{"compound": "orthorhombic BaCl2", "space_group": "Pnma", "method": "DFT-PBEsol", "calculated minimum direct band gap [eV]": 4.881}
{"compound": "gallium germanide Ga13Ge2", "space_group": "R-3m, No. 166", "system": "N substituting for Ga (next to 2 Ge), 1 in 26", "method": "DFT-r2SCAN", "near-Fermi-level density of states (DOS, window half-width ≈ 0.4 eV) [states/eV per atom]": 0.336}
{"compound": "ZnGePAs", "space_group": "R3m, No. 160", "method": "DFT-PBE", "near-Fermi-level density of states (DOS, window half-width ≈ 0.2 eV) [states/eV per atom]": 0.232, "average band velocity magnitude at EF [10⁵ m/s]": 4.215}
{"compound": "Fe-Ni compound FeNi2", "space_group": "P2/m, No. 10", "system": "(001) surface, 12.1 Å film", "method": "optB88-vdW", "near-Fermi-level density of states (DOS, window half-width ≈ 0.2 eV) [states/eV per atom]": 0.999, "spin polarization P close to the Fermi level [%]": -68.02, "max. atomic spin moment ms [Bohr magnetons]": 2.854}